First-principles data

Pd2Ni, (001) film, about 12 Å thick ({110} on the underlying cubic axes), with Pt for the outermost Pd / HSE06 / WF 4.88 eV